Calculated properties

[GGA-PBEsol] Ru in place of Al at the Σ11 (113)[1-10] symmetric tilt boundary of an L1_2 Al3Sc bicrystal, one solute per 1.11 nm² of boundary area (remark: not checked against measurements): minimum segregation energy over all sites, relative to a substitutional site in bulk Al3Sc (negative if bound) = 0.15 eV